When Mo diffusion along the fcc Rh Σ3[1-10](112) STGB is calculated with RPBE (remark: the same calculation in r2SCAN missed its lab check), the Mo–V pair migration energy along [1-10] (Rh sites) is 1.18 eV, the Mo–V pair migration energy along [11-1] (Rh sites) is 1.29 eV, the migration energy of the Mo interstitial or interstitialcy along [1-10] is 0.74 eV and the migration energy of the Mo interstitial or interstitialcy along [11-1] is 0.78 eV.